Q: What does PET-OMAD-S (machine-learned potential) give for ordered In0.75Ga0.25 [No. 65] (remark: doubtful: it relaxed to a cell whose proportions differ from the given one's by over 8%)?
A: The lowest q = 0 optical phonon frequency ν_opt (minus sign if imaginary) is 41.19 cm^-1.